DFT results

Compound	System	Functional	Remark	Isotropic ¹¹B hyperfine coupling constant [MHz]	Dipolar hyperfine coupling T of ¹¹B (A∥ = a_iso + 2T) [MHz]
c-BN	Mn on the B site (Mn_{B}), charge 0, spin 2, about D2d symmetry, nucleus: B with 4 N at 1.50 to 1.58 Å, 2.63 Å from the atom with the most spin, mean of 4 alike	r2SCAN on HSE06 geometries	the ground state is unsure; in a test radical the isotropic part was over 25% off the all-electron value	2.62	1.23